- Y$_2$AuGa (space group P4/mmm, No. 123): r²SCAN density of states at the Fermi level with spin-orbit coupling 0.48 per eV per atom
- HfMnRu$_2$ (space group Fm-3m, No. 225): r²SCAN density of states at the Fermi level with spin-orbit coupling 0.65 per eV per atom, cohesive energy per atom with spin-orbit coupling (SOC) 5.81 eV/atom
- MgIr$_4$ (space group I4/m, No. 87): r²SCAN density of states at the Fermi level with spin-orbit coupling 0.59 per eV per atom, cohesive energy per atom with spin-orbit coupling (SOC) 5.61 eV/atom
- Th$_7$Fe$_3$ (space group P6$_3$mc, No. 186): r²SCAN density of states at the Fermi level with spin-orbit coupling 0.99 per eV per atom
- AcIrAsO (space group P4/nmm, No. 129): r²SCAN density of states at the Fermi level with spin-orbit coupling 0.34 per eV per atom
- Zr$_6$IrPd (space group I4/mmm, No. 139): r²SCAN density of states at the Fermi level with spin-orbit coupling 0.89 per eV per atom
- Cs$_2$HgGaI$_3$ (space group Immm, No. 71): r2SCAN+rVV10 density of states at the Fermi level with spin-orbit coupling 0.014 per eV per atom
- SrPtCuGe$_2$ (space group I-4m2, No. 119): r²SCAN density of states at the Fermi level with spin-orbit coupling 0.46 per eV per atom
- VPd5Au2 (space group I4/mmm): r²SCAN density of states at the Fermi level with spin-orbit coupling 0.54 per eV per atom
- ScPt2ZnGa2 (space group P-3m1): r²SCAN density of states at the Fermi level with spin-orbit coupling 0.41 per eV per atom
- YAuBi$_2$ (space group P4/nmm, No. 129): r2SCAN+rVV10 density of states at the Fermi level with spin-orbit coupling 0.31 per eV per atom
- Mg$_2$Pt$_4$Ga$_3$ (space group Cmce, No. 64): r²SCAN density of states at the Fermi level with spin-orbit coupling 0.31 per eV per atom